DFT results

Calculations on La2B2C3 (C2/m, No. 12) with HSE yield a theoretical band gap of 0.27 eV.
Calculations on Li2CeThSe4 (P2/m, No. 10) with r²SCAN yield a theoretical band gap of 0.00 eV.
With HSE, we obtain for AlPSe3 (C2/m, No. 12) a theoretical band gap of 1.39 eV.
Calculations on Ta3O8 (Pmma, No. 51) with HSE yield a theoretical band gap of 0.00 eV.
Calculations on hulsite (Fe3O2(BO3)) with HSE yield a theoretical band gap of 1.03 eV.
With HSE, we obtain for Ag2PbSnF8 (P2/m, No. 10) a theoretical band gap of 3.69 eV.
Calculations on Y2MnSnO6 (R3, No. 146) with r2SCAN+U yield a theoretical band gap of 2.49 eV.
With HSE, we obtain for Cs2YbF5 (C2/m, No. 12) a theoretical band gap of 6.63 eV.